Computed values

| Formula | Space group | Case | Method | Result |
|---|---|---|---|---|
| Nb<sub>2</sub>CrMn | Fm-3m | +1% uniaxial strain along [001] | HSE | density of states within about 0.2 eV of the Fermi energy 0.699 states/eV per atom; avg. Fermi velocity v<sub>F</sub> 4.825 10⁵ m/s; strain-induced change in total energy 1.577 meV/atom; longitudinal stress in uniaxial tension (+) or compression (−) 3.728 GPa |
| TiCr<sub>5</sub> | C2/m | - | LDA (VWN) | density of states within about 0.2 eV of the Fermi energy 0.667 states/eV per atom |
| HfZr<sub>2</sub>Al | I4/mmm | - | r²SCAN | density of states within about 0.2 eV of the Fermi energy 0.769 states/eV per atom; avg. Fermi velocity v<sub>F</sub> 3.483 10⁵ m/s; orientationally averaged unscreened plasma frequency 3.802 eV; basal-plane Drude plasma energy ħω_p 4.337 eV; unscreened plasma frequency along c 2.397 eV; bulk resistivity × MFP, directional mean 13.94 10⁻¹⁶ Ω m² |
| LaCd<sub>2</sub>SnGe | I4mm | - | r²SCAN | density of states within about 0.2 eV of the Fermi energy 0.340 states/eV per atom; orientationally averaged unscreened plasma frequency 4.694 eV; basal-plane Drude plasma energy ħω_p 4.004 eV; unscreened plasma frequency along c 5.833 eV; bulk resistivity × MFP, directional mean 18.53 10⁻¹⁶ Ω m²; ρλ figure of merit for basal-plane transport 22.87 10⁻¹⁶ Ω m² |